Within harmonic transition-state theory on rev-vdW-DF2, the dissociation of adsorbed AlH2Cl into adsorbed AlHCl and H on Ir(111) (remark: this method missed its lab check on barriers; a bond is so stretched that an adsorbate may be little more than its pieces) is found to have a log10 of the forward rate constant in s⁻¹ (200 °C) of 12.2, a log10 of the forward rate constant in s⁻¹ (300 °C) of 12.4, a log10 of the forward rate constant in s⁻¹ (400 °C) of 12.6 and a log10 of the backward rate constant in s⁻¹ (300 °C, per site at unit coverages) of 12.6.
Within RPBE//rev-vdW-DF2, the reaction RuO(Cp)* → Ru(Cp)* + O* on Ru(10-11) is found to have an activation barrier from the adsorbed reactant of 0.13 eV.
CH3N(CH)CH adsorbed on the Al/Ir termination of IrAl(110) was studied in r²SCAN+rVV10//rev-vdW-DF2 (remark: the same calculation in rev-vdW-DF2 missed its lab check), where its formation energy (against CH4(g), NH3(g) and H2(g)) equals 3.05 eV.
An O vacancy (charge +1) in amorphous In-Ga-Zn oxide (In:Ga:Zn = 1:1:2) was studied in LAK on r²SCAN geometries (remark: not checked against measurements; a learned potential made the glass; such forms are almost never the stable ones; some sites may ionize in a larger cell; some sites aren't minima in HSE06), where its standard deviation of the whole ESR pattern from In, Ga and H hyperfine splittings (mean over 36 sites) equals 170.0 mT, its standard deviation of the whole ESR pattern from In, Ga and H hyperfine splittings (lowest of 36 sites) equals 10.5 mT, its standard deviation of the whole ESR pattern from In, Ga and H hyperfine splittings (highest of 36 sites) equals 555.1 mT and its scatter (1σ) of the standard deviation of the whole ESR pattern from In, Ga and H hyperfine splittings (over 36 sites) equals 157.1 mT.
Within PBEsol on HSE06 geometries, an O dangling bond (backed by one Si) (charge -1; 7.5 Å into the amorphous SiO2 from the interface; nearest its centre are O at 0.0 Å, Si at 1.5 Å and O at 2.7 Å) in a stack of SiO2 on Si(001) (model 4) (remark: atoms' shifts narrowly missed their lab check; one small model of the interface) is found to have an initial-state O 1s binding-energy shift caused by the defect (one atom 3.3 Å from the defect's centre) of -0.88 eV, an initial-state O 1s binding-energy shift caused by the defect (one atom 3.5 Å from the defect's centre) of -0.56 eV, an initial-state Si 2p binding-energy shift caused by the defect (one atom 3.6 Å from the defect's centre) of -1.05 eV, an initial-state Si 2p binding-energy shift caused by the defect (one atom 3.7 Å from the defect's centre) of -0.80 eV, an initial-state Si 2p binding-energy shift caused by the defect (one atom 3.9 Å from the defect's centre) of -1.03 eV and an initial-state O 1s binding-energy shift caused by the defect (one atom 3.9 Å from the defect's centre) of -0.86 eV.
the reactant complex of the gas-phase abstraction Ir(MeCp)(chd) + NH2 → Ir(cyclo[CH2CHCHCHCHCH])(MeCp) + NH3 (doublet; chd: 1,3-cyclohexadiene) was studied in ωB97X-D3(BJ), where its C-H distance (bond that the reaction breaks) equals 1.10 Å, its C-H Mayer bond order (bond that the reaction breaks) equals 0.92, its N-H distance (bond that the reaction forms) equals 2.57 Å and its N-H Mayer bond order (bond that the reaction forms) equals 0.00.
Within r2SCAN, nitrogen incorporated in place of oxygen in an amorphous oxide of In, Ga and Zn in the atomic ratio 2:3:1 (q = 0, N bound to Ga (1.90 Å), In (2.18 Å) and In (2.23 Å)) (remark: a learned potential made the glass) is found to have a Bader charge of that N of -1.16 e.
Mn_i in C [Fd-3m, no. 227] (charge +1, defect conc. 1E20 cm-3, w/o free-carrier scattering) was studied in HSE06 (partly with r²SCAN force constants) + T-matrix and Boltzmann transport (remark: the same calculation in r2SCAN missed its lab check on dopants that give free carriers; from a small supercell, whose images affect the defect strongly), where its lattice thermal conductivity at 300 K (free paths limited by boundaries to 20 nm) equals 54.6 W/(m K), its lattice thermal conductivity at 300 K (free paths limited by boundaries to 100 nm) equals 117 W/(m K) and its lattice thermal conductivity at 300 K (free paths limited by boundaries to 1000 nm) equals 173 W/(m K).
Within ωB97M-V//r²SCAN+rVV10, the reaction SiCl3CH3(g) → SiCl2CH3* + Cl* (dissociative adsorption) at two neighbouring top atoms (bare Si and bare Si) on otherwise H-saturated 4H-SiC(0001) (0.98 nm² simulation cell) (remark: r2SCAN+rVV10 missed its lab check on barriers; a spin crossing wasn't calculated) is found to have a reverse barrier of 2.50 eV.
Within RPBE//rev-vdW-DF2, the reaction CHCHCHCHC* + O* → CCHCHCHC* + OH* on Co(0001) (remark: the program warned about an electronic state) is found to have an activation barrier from the separately adsorbed reactants of 1.02 eV.
An O atom (bonded to 3 Ga; to 1 In and 3 Ga without the defect; 2.81 Å from the defect) at an O vacancy holding one H (charge -1; as H on metal; the missing O was bonded to 1 In and 2 Ga; nearest metals Ga at 1.7 Å, In at 1.8 Å, Ga at 2.3 Å, Ga at 3.2 Å and Ga at 3.3 Å) in amorphous oxide with a metal composition of In:Ga:Zn = 1:4:1 was studied in LAK on r²SCAN geometries (remark: such values missed their lab check; a learned potential made the glass; metals trap two of the electrons, and in HSE06 such forms are almost never as stable as charge +1; the sign means little, as η is near 1), where its quadrupole coupling C_Q of ¹⁷O equals -2.83 MHz.
Within r2SCAN, a Ga atom (neighbours O at 1.79, 1.89 and 1.90 Å; H at 1.62 Å; nearest metal Zn at 3.10 Å; 1.62 Å from the defect) at an O vacancy holding two H (charge 0; as two H on metals; the missing O was bonded to 1 Ga and 3 Zn; nearest metals Ga at 1.9 Å, Zn at 2.0 Å, Zn at 2.0 Å, Zn at 2.3 Å and Ga at 3.4 Å) in amorphous oxide with a metal composition of In:Ga:Zn = 1:3:6 (remark: such values missed their lab check; a learned potential made the glass; the sign means little, as η is near 1) is found to have a quadrupole coupling C_Q of ⁷¹Ga of -14.4 MHz and a field-gradient asymmetry η of 0.96.
Within RPBE//rev-vdW-DF2, the cleavage of cyclo[C(CH2CH3)(SiH3)CHCHCHCH]* into (EtCp)* and SiH3* on the Si-terminated (011) facet of IrSi (cell edges b < a < c) (remark: not checked against measurements) is found to have a reaction energy (each species adsorbed separately) of -1.22 eV.
The H_i-Fe_i complex in diamond cubic Si [Fd-3m, no. 227] (q = +2, point group Cs) was studied in PBEsol at r²SCAN's lattice (remark: further local modes may be missing), where its mean distance from H to 2 Si neighbours (for the defect's H, 64-site cell, one k-point) equals 1.612 Å.
the intrinsic stacking fault on (1 1 1) with displacement vector 1/6[1 1 -2] in fcc Rh was studied in PBEsol + Landauer transport (remark: the same calculation in r2SCAN missed its lab check), where its specific resistance equals 0.103 fΩ m², its mean electron reflection probability equals 18.5 % and its Landauer conductance per area equals 1.789 ×10¹⁵ S/m².
an isolated pair of neutral N and V atoms (lowest electronic state found, head-on collision, by centre-of-mass energy) was studied in scalar-relativistic CCSD(T) (remark: not checked against measurements), where its distance of closest approach (at 1 eV) equals 1.198 Å, its distance of closest approach (at 3 eV) equals 1.155 Å, its distance of closest approach (at 10 eV) equals 1.053 Å, its distance of closest approach (at 30 eV) equals 0.905 Å, its distance of closest approach (at 100 eV) equals 0.717 Å and its distance of closest approach (at 300 eV) equals 0.542 Å.
Within r²SCAN+rVV10, acetone adsorbed on hydroxylated monoclinic ZrO2(-111), with 4.5 bridging OH per nm² (molecular adsorption, coverage 0.75 nm⁻²) (remark: a bond of the surface opens) is found to have a deformation energy of the surface of 2.22 eV, a deformation energy of the adsorbate of 1.96 eV, an interaction energy of the deformed adsorbate and surface of -5.53 eV and a nonlocal dispersion term of the adsorption energy of -0.34 eV.
Within PBEsol ΔSCF on r²SCAN+rVV10 geometries, a surface Ru atom (bonded to 6 Al and 4 Ru, and to N of the adsorbate; 0.3 Å above the adsorbate-free surface's top heavy atom; one of 2 alike) beside intact adsorbed ZrCp(NMe2)3 on bare RuAl(110) (coverage 1.00 per nm²) (remark: its lab check passed, but had no case like this) is found to have a core-level Ru 3d5/2 binding-energy shift (relative to the substrate's own line) of 0.29 eV.
the gas-phase dissociative electron attachment e⁻ + HfPh(OMe)3 → HfPh(OMe)2⁻ + OCH3 was studied in PBE0-D3(BJ)//ωB97X-D3(BJ) (remark: not checked against measurements), where its thermochemical threshold energy at 0 K equals 4.79 eV.
a lone platinum (Pt) atom on free-standing monolayer h-BN with an isolated B vacancy, lattice stretched 2% in both in-plane directions (at the saddle point for penetration through the sheet) was studied in r²SCAN+rVV10, where its distance from the sheet's mid-plane equals 0.00 Å, its Bader charge of Pt equals 0.81 e, its Hirshfeld moment of Pt equals 0.46 μB, its net spin moment equals 1 μB, its shortest Pt-N distance equals 1.87 Å and its deformation energy of the sheet equals 1.01 eV.
Within HSE06 (relaxed in HSE06), interstitial hydrogen in amorphous indium gallium zinc oxide (In:Ga:Zn = 5:1:6) (averaged across sites) (remark: a learned potential made the glass; not checked against measurements; leaves out levels buried in the valence band, so may be too shallow; some of its traps are shallow in r2SCAN, and may ionise in a larger cell) is found to have a filled Kohn-Sham defect level relative to the conduction band minimum (charge -1, as a hydroxyl beside two trapped electrons) of -0.81 eV.
W(110) with adsorbed SiBr2(CH3)2 was studied in r²SCAN+rVV10//rev-vdW-DF2 (remark: the same calculation in rev-vdW-DF2 missed its lab check), where its adsorption energy (negative if bound) equals -1.05 eV and its formation energy (against CH4(g), SiH4(g), HBr(g) and H2(g)) equals -2.47 eV.
Within HISS, a Si dangling bond (backed by three O) with Sb in place of the Si near the interface of SiO2 on the polar faces of 4H-SiC (4.6 Å into the amorphous SiO2 from interface 1, the Si face, (0001), of 4H-SiC against SiO2) (remark: one site in one model; not checked against measurements) is found to have a passivation reaction energy (negative if exothermic) exchanging atoms with rhombohedral Sb and Si (Fermi level at mid-gap of 4H-SiC) of 2.06 eV.
Within rev-vdW-DF2, the transition state for diffusion of H into the Al-terminated γ-TiAl(110) surface (indices of the four-atom cell, 1.5 H atoms/nm², between its most stable site on the surface and that up to 2.15 Å deep) is found to have a vibrational frequency of H in the fixed host (lower of two modes across the path) of 1421 cm⁻¹ and a vibrational frequency of H in the fixed host (higher of two modes across the path) of 1701 cm⁻¹.
Within LAK, LaOsSi3 [I4mm, no. 107] (relaxed using the r2SCAN functional) is found to have a mean Fermi velocity of 6.19 ×10⁵ m/s.
Mo(111) with adsorbed CH2CCH2 was studied in rev-vdW-DF2 (remark: this method missed its lab check), where its adsorption energy (negative if bound) equals -2.63 eV and its formation energy (against CH4(g) and H2(g)) equals 2.07 eV.
Within r²SCAN+rVV10, a lone K atom on free-standing graphene with a triangular tetravacancy (central C and its three neighbours missing) singly H-terminated at its 6 rim sites (at the saddle point for penetration through the sheet) is found to have a deformation energy of the sheet of 1.01 eV.
The ligand transfer F* + SiHCl(CH3)2 → Cl* + SiHF(CH3)2, which hands Cl to a top Si atom (originally bonded to 3 O and 1 F) on α-cristobalite SiO2(101) with 4.9 F per nm² (1.63 nm² cell) was studied in ωB97M-V//r²SCAN+rVV10 with a CCSD(T) cluster correction (remark: r2SCAN+rVV10 missed its lab check on barriers), where its activation barrier (from the adsorbed state) equals 2.07 eV, its transition-state energy (relative to the separated reactants) equals 1.66 eV, its reverse barrier (from the adsorbed products) equals 1.79 eV and its overall barrier (largest rise from any state to a later one, desorption included) equals 2.07 eV.
Within LAK on r²SCAN geometries, an O atom (bonded to 1 Ga and 3 Zn at 1.86 to 2.07 Å) in a-InGaZnO4 at a low density of 4.75 g/cm³ (pristine, quenched model 4) (remark: such values missed their lab check; a learned potential made the glass) is found to have a quadrupole coupling C_Q of ¹⁷O of -1.44 MHz.
Ca-doped polar orthorhombic HfO2 (Pca2₁) with Ca on 3.12% of cation sites and charge-compensating vacancies on 1.56% of O sites (single-domain (001) epitaxial film at +2% in-plane biaxial strain, single Hf31CaO63 SQS, 1 ∥ long axis, 3 ∥ polarization defined relative to the fluorite phase) was studied in PBEsol (remark: not checked against measurements), where its elastic constant C44 equals 81 GPa, its elastic constant C55 equals 65 GPa and its elastic constant C66 equals 100 GPa.
Within optB88-vdW//rev-vdW-DF2, the reaction Ru(tmm)* → Ru(CH2C(CH)CH2)* + H* on Ru/Si-terminated CsCl-type RuSi(110) (tmm: trimethylenemethane) (remark: this method puts whole depositions too far uphill) is found to have a reaction energy (each species adsorbed separately) of 0.36 eV.
The etch step (*Ge)2(*GeH)GeH + H2O(g) + NH3(g) → (*Ge)2(*GeH)Ge(OH) + H2(g) + NH3(g) (H2O replacing H, with NH3 as the proton's relay) on (100) germanium with a 2×1 dimer reconstruction and every dimer atom singly H-terminated (lateral cell size: 1.28 nm²) was studied in transition-state theory on HSE06-D3(BJ)//r²SCAN+rVV10 with a ωB97M-V cluster correction (remark: r2SCAN+rVV10 missed its lab check on barriers), where its log10 of the rate constant of crossing the barrier in s⁻¹ (from the adsorbed state, 25 °C) equals -17.7, its log10 of the rate constant of crossing the barrier in s⁻¹ (from the adsorbed state, 250 °C) equals -5.7 and its log10 of the rate constant of crossing the barrier in s⁻¹ (from the adsorbed state, 600 °C) equals 0.7.